Computed values

Within r2SCAN, As_N–V_N in α-gallium nitride (charge state -1) is found to have a Bader charge of Ga (one atom 1.4 Å from the defect's centre) of 0.88 e, a Bader charge of Ga (mean over 2 atoms 2.3 Å from the defect's centre) of 1.08 e, a Bader charge of Ga (one atom 2.5 Å from the defect's centre) of 1.40 e, a Bader charge of N (mean over 4 atoms 2.9 Å from the defect's centre) of -1.61 e, a Bader charge of Ga (one atom 3.2 Å from the defect's centre) of 1.11 e and a Bader charge of N (mean over 2 atoms 3.4 Å from the defect's centre) of -1.59 e.

Sn on Ga's site next to a vacancy of Ga in zinc-blende GaAs (F-43m) (charge -2) was studied in r2SCAN, where its Bader charge of Ga (mean over 2 atoms 4.4 Å from the defect's centre) equals 0.63 e, its Bader charge of As (one atom 4.4 Å from the defect's centre) equals -0.68 e, its Bader charge of Ga (mean over 4 atoms 5.2 Å from the defect's centre) equals 0.63 e and its Bader charge of Ga (one atom 5.8 Å from the defect's centre) equals 0.64 e.

Within r2SCAN, a vacancy of Zn next to interstitial H in InGaZnO4 (P2/m) (Ga and Zn ordered in rows, charge -1) is found to have a Bader charge of Ga (mean over 2 atoms 3.4 Å from the defect's centre) of 1.92 e, a Bader charge of Zn (one atom 3.4 Å from the defect's centre) of 1.34 e and a Bader charge of Ga (mean over 2 atoms 3.5 Å from the defect's centre) of 1.93 e.

A Sc_Ga center in beta-gallium oxide (No. 12) (charge 0, on the Ga site with 6 O at 1.94 to 2.07 Å, atom: Ga with 6 O at 1.95 to 2.07 Å, 4.6 Å from the defect) was studied in r2SCAN, where its Bader charge of Ga (ground state) equals 2.00 e and its change in the Bader charge of Ga (from the perfect crystal) equals 0.00 e.